DFT-PBEsol run on Pt3RhCu2Al6 (space group I4mm) finished: lowest ω_opt(Γ) (< 0 if imaginary) = 47.41 cm-1
r2SCAN+D3(BJ) run on Nb3Te2 (space group I4/mmm), +1% (001) biaxial strain finished: lowest ω_opt(Γ) (< 0 if imaginary) = 47.17 cm-1
DFT-PBEsol run on CaLi2SiSTe3 (space group Cm) finished: lowest ω_opt(Γ) (< 0 if imaginary) = 60.96 cm-1
DFT-PBEsol run on NaCl-type cadmium monosulfide, -1% (110) biaxial strain finished: lowest ω_opt(Γ) (< 0 if imaginary) = 140.5 cm-1